Calculated properties

We ran LAK on r2SCAN geometries on an In atom (bonded to 6 O; 3.50 Å from the defect) at an O vacancy (charge 0; the missing O was bonded to 3 In and 1 Ga; nearest metals In at 1.7 Å, Ga at 1.8 Å, In at 2.4 Å, In at 2.6 Å and Zn at 3.3 Å) in amorphous InGaZnO₄ with a low mass density of 5.53 g cm⁻³ (remark: such values missed their lab check, which had only other elements; a learned potential made the glass; the sign means little, as η is near 1) and found that its ¹¹⁵In NQCC (C_Q) is -203 MHz.
When an In atom (bonded to 6 O; 3.32 Å from the defect) at interstitial H (charge +1; as a hydroxyl; nearest metals Ga at 2.4 Å, In at 2.5 Å, Ga at 2.5 Å, In at 2.6 Å and In at 3.3 Å) in amorphous In-Ga oxide (In:Ga = 3:1) is calculated with HSE06 on r2SCAN geometries (remark: such values missed their lab check, which had only other elements; a learned potential made the glass; the sign means little, as η is near 1), the ¹¹⁵In NQCC (C_Q) is 147 MHz.
When an In atom (bonded to 7 O at 2.20 to 2.55 Å) in non-crystalline In–Ga–Zn oxide with [In]:[Ga]:[Zn] = 3:1:1 (undefected host, quenched structure no. 2) is calculated with LAK on r2SCAN geometries (remark: such values missed their lab check, which had only other elements; a learned potential made the glass), the ¹¹⁵In NQCC (C_Q) is 158 MHz.
When an In atom (bonded to 6 O; 3.99 Å from the defect) at an O vacancy (charge +2; the missing O was bonded to 1 In, 2 Ga and 1 Zn; nearest metals Zn at 2.0 Å, In at 2.1 Å, Ga at 2.2 Å, Ga at 2.3 Å and In at 3.7 Å) in non-crystalline In–Ga–Zn oxide with [In]:[Ga]:[Zn] = 3:1:2 is calculated with HSE06 on r2SCAN geometries (remark: such values missed their lab check, which had only other elements; a learned potential made the glass; includes a lasting rearrangement of the glass), the ¹¹⁵In NQCC (C_Q) is -160 MHz.